Calculated properties

| compound | symmetry | functional | remark | maximum local magnetic moment [μ_B] | μ_0M_s [T] | magnitude of the spin polarization at the Fermi level [%] | FM stabilisation energy against the most favourable competing order [meV per magnetic atom] |
|---|---|---|---|---|---|---|---|
| V2Al | Fmmm | DFT (r2SCAN) | the magnetic order is undecided | 0.52 | 0.00 | 0.00 | -1 |